Simulation summary

Crystal  Space group  System  Functional  Remark  Result
Ti₄Ru₃Ag  Pmmm  -  MS0  -  electronic density of states near the Fermi level (within about 0.2 eV) 0.652 states/eV per atom
Hf₂Ti₂O  P4/mmm  under uniaxial strain of +1% in the [110] direction  DFT-PBEsol  -  electronic density of states near the Fermi level (within about 0.2 eV) 0.841 states/eV per atom; E_strained − E_unstrained 0.932 meV/atom; uniaxial stress σ (positive in tension) 2.224 GPa
Pt₃Mg₂Cu  P3̄m1  -  DFT-r2SCAN  -  electronic density of states near the Fermi level (within about 0.2 eV) 0.456 states/eV per atom
Nb₃W₂Mo₂  R3̄m  -  optB86b-vdW  -  electronic density of states near the Fermi level (within about 0.2 eV) 0.539 states/eV per atom
Ru₃CuAl₂  P3m1  cell parameters taken from Ag₃CuAl₂  DFT-HSE06  -  electronic density of states near the Fermi level (within about 0.2 eV) 0.678 states/eV per atom
Hf₃TaN₄  P4/mmm  -  optB88-vdW  -  electronic density of states near the Fermi level (within about 0.2 eV) 0.312 states/eV per atom
Zr₃TiN₄  Pmm2  -  DFT-PBEsol  -  electronic density of states near the Fermi level (within about 0.2 eV) 0.279 states/eV per atom
NbW₂Pt₃  P4/mmm  -  rev-vdW-DF2  -  electronic density of states near the Fermi level (within about 0.2 eV) 0.724 states/eV per atom
Ta₂Cr₃Mn  R3̄m  cell parameters taken from Ta₂V₃Mn  DFT-r2SCAN  -  electronic density of states near the Fermi level (within about 0.2 eV) 1.462 states/eV per atom
ZrGe  Cmcm  -  DFT-r2SCAN  -  electronic density of states near the Fermi level (within about 0.2 eV) 0.335 states/eV per atom
Ta₅VCN₂  P3m1  -  DFT-PBEsol  doubtful  electronic density of states near the Fermi level (within about 0.2 eV) 0.414 states/eV per atom
Ti4CN2  I-4m2  -  r2SCAN+D3(BJ)-ATM+SOC  -  electronic density of states near the Fermi level (within about 0.2 eV) 0.654 states/eV per atom
RhAg3Zn4  P4/mmm  -  DFT-HSE06  -  electronic density of states near the Fermi level (within about 0.2 eV) 0.215 states/eV per atom
WP₂  C2/m  under biaxial strain of -3% in the (100) plane  r2SCAN+SOC  -  electronic density of states near the Fermi level (within about 0.2 eV) 0.274 states/eV per atom
Mn₃Ga₂Al  Cmmm  +3% shear, axes [010] and [001]  mBEEF  -  electronic density of states near the Fermi level (within about 0.2 eV) 0.467 states/eV per atom; spin polarization near the Fermi level -36.82 %; largest single-site spin moment (m_max) 2.930 μ_B
Co₃MgC  Pm3̄m  cell parameters taken from Co₃ZnC  LDA (VWN)  -  electronic density of states near the Fermi level (within about 0.2 eV) 0.850 states/eV per atom; spin polarization near the Fermi level -27.89 %; largest single-site spin moment (m_max) 0.302 μ_B
MnAgF6  R-3  -  r2SCAN+rVV10  -  electronic density of states near the Fermi level (within about 0.2 eV) 0.469 states/eV per atom; spin polarization near the Fermi level -100 %; largest single-site spin moment (m_max) 2.561 μ_B
Mo₂Cr₃Fe  R3̄m  -  DFT-PBEsol  -  electronic density of states near the Fermi level (within about 0.2 eV) 1.459 states/eV per atom
Ti₃CN₂  Cm  -  DFT-HSE06  -  electronic density of states near the Fermi level (within about 0.2 eV) 0.434 states/eV per atom
CuAu₂  C2/m  cell parameters taken from PdAu₂  DFT-r2SCAN  -  electronic density of states near the Fermi level (within about 0.2 eV) 0.285 states/eV per atom
BaPd₃Ga₂  P6/mmm  -  BEEF-vdW  -  electronic density of states near the Fermi level (within about 0.2 eV) 0.302 states/eV per atom
PdPt₂Sb₂  R3̄m  -  DFT (LDA)  -  electronic density of states near the Fermi level (within about 0.2 eV) 0.376 states/eV per atom
CoPtCu  Imm2  -  OFR2  -  electronic density of states near the Fermi level (within about 0.2 eV) 0.976 states/eV per atom; Fermi-surface average of v_F 2.957 10⁵ m/s; spin polarization near the Fermi level -67.32 %; largest single-site spin moment (m_max) 1.852 μ_B
LaRhP  I41md  -2.4% uniaxial strain along [110], other dimensions held  r2SCAN+rVV10  -  electronic density of states near the Fermi level (within about 0.2 eV) 0.498 states/eV per atom; E_strained − E_unstrained 6.849 meV/atom; uniaxial stress σ (positive in tension) -4.687 GPa
LaLiAuAg  R3m  on the lattice of LaPdAuAg  DFT-PBEsol  -  electronic density of states near the Fermi level (within about 0.2 eV) 0.892 states/eV per atom; Fermi-surface average of v_F 2.564 10⁵ m/s; isotropically averaged Drude plasma energy 2.920 eV; basal-plane Drude plasma energy ħω_p 3.155 eV; free-carrier plasma energy in the c direction 2.382 eV; product of resistivity and electron mean free path, averaged over directions 18.82 10⁻¹⁶ Ω m²
Co4ZrTaSi4  Cmmm  -0.8% biaxial strain in the (001) plane  MS-B86bl  -  electronic density of states near the Fermi level (within about 0.2 eV) 0.396 states/eV per atom; E_strained − E_unstrained 2.509 meV/atom; direction-averaged in-plane stress σ_ip (positive for tension) -3.833 GPa
BePbSn₂Te₄  P2/m  -  DFT-HSE06  -  electronic density of states near the Fermi level (within about 0.2 eV) 0.050 states/eV per atom
V4Au  I4/m  -  DFT-PBEsol  -  electronic density of states near the Fermi level (within about 0.2 eV) 1.099 states/eV per atom; G_Hill 70.04 GPa; Young's modulus E in the Hill approximation 188.2 GPa; C11 290.2 GPa; C12 157.7 GPa; C13 159.1 GPa
RuPtO₄  Cmmm  at a pressure of 4 GPa  optPBE-vdW  -  electronic density of states near the Fermi level (within about 0.2 eV) 0.674 states/eV per atom
Zr₄InAl  P6̄m2  -  DFT-PBEsol  -  electronic density of states near the Fermi level (within about 0.2 eV) 0.983 states/eV per atom; G_Hill 53.05 GPa; Young's modulus E in the Hill approximation 137.0 GPa; C11 184.1 GPa; C12 97.34 GPa; C13 53.56 GPa
Ta2Ru2NiCo3  C2/m  -  r2SCAN+SOC  -  electronic density of states near the Fermi level (within about 0.2 eV) 0.853 states/eV per atom
VCrW  I4mm  -  WC  -  electronic density of states near the Fermi level (within about 0.2 eV) 0.480 states/eV per atom; Fermi-surface average of v_F 6.040 10⁵ m/s